DFT results

crystal  symmetry  method  ωp [eV]  Fermi velocity vF (rms) [×10⁵ m/s]  ρλ [×10⁻¹⁶ Ω m²]  lowest free-carrier plasma energy [eV]  Drude plasma energy (maximum over directions) [eV]  product of resistivity and electron mean free path along the most favourable axis [×10⁻¹⁶ Ω m²]
Sb5 U3 V1  P63/mcm, hexagonal  r²SCAN  2.71  3.60  37.6  1.77  3.98  20.6
Ge2 Ni1 Zr3  Pnma, orthorhombic  r²SCAN  2.23  2.56  27.9  1.76  2.76  19.8
Bi1 La3 N1 Se1  P21/m, monoclinic  r²SCAN+rVV10  2.03  3.12  39.7  1.72  2.33  31.9
La2Rh4ZnGe3  P-4m2  r²SCAN  3.63  3.74  15.6  2.46  4.10  12.4
BaAu4Ga2Al  R-3m  r²SCAN  5.37  9.11  16.5  2.29  6.38  12.1
Ag4 Ni1 Y5  P4/mmm, tetragonal  r²SCAN  4.79  5.62  12.5  4.53  4.91  11.5
La4PdAgAu2  R-3m  r²SCAN  4.46  4.80  12.7  4.25  4.56  12.2
Cu5 Pt1 Zn6  Immm, orthorhombic  r²SCAN  7.12  9.98  10.1  6.53  7.67  8.98
As1 Fe2 Pd8  C2/m, monoclinic  r²SCAN  3.61  3.74  16.9  3.45  3.88  15.3
Cu2 In1 Ti2  P4/mbm, tetragonal  r²SCAN  2.22  3.51  36.1  1.11  3.50  14.9
C1 Ga1 Sc2  P63/mmc, hexagonal  r²SCAN  3.69  3.79  21.7  0.67  4.49  15.0
Y2PdZn5  Cmcm  r²SCAN  3.81  4.93  17.5  2.58  4.91  10.8